DFT (r2SCAN) gives Pd₆LaSi₆ (Ibam) a real part of the dielectric function at 633 nm of 4.6 and an imaginary part of the dielectric function at 633 nm of 19.

DFT (r2SCAN) predicts that BiSn₂Mg₈ (C2/m) has a real part of the dielectric function at 633 nm of -15 and an imaginary part of the dielectric function at 633 nm of 31.

DFT (r2SCAN) predicts that PdSrLiP₂ (I4̄m2) has a real part of the dielectric function at 633 nm of 6.1 and an imaginary part of the dielectric function at 633 nm of 8.5.

DFT (r2SCAN) gives Pr3Ag4Sn4 (Immm) a real part of the dielectric function at 633 nm of 7.0 and an imaginary part of the dielectric function at 633 nm of 18.

DFT (r2SCAN) gives V3W (Immm) a real part of the dielectric function at 633 nm of 0.57 and an imaginary part of the dielectric function at 633 nm of 25.

r2SCAN+rVV10 gives NpPo (R3̄m) a real part of the dielectric function at 633 nm of 1.2 and an imaginary part of the dielectric function at 633 nm of 7.4.

DFT (r2SCAN) gives WCrAl (P3m1) a real part of the dielectric function at 633 nm of 12 and an imaginary part of the dielectric function at 633 nm of 31.

DFT (r2SCAN) gives BaRuZn2Ga (P4/mmm) a real part of the dielectric function at 633 nm of 7.9 and an imaginary part of the dielectric function at 633 nm of 8.4.